DFT results

Compound & Space group & Theory & Remark & Hole mass (harmonic mean over directions) [m_e] \\
\hline
LaBiGa$_{2}$O$_{6}$ & I-42m & r2SCAN meta-GGA & doubtful & 1.477 \\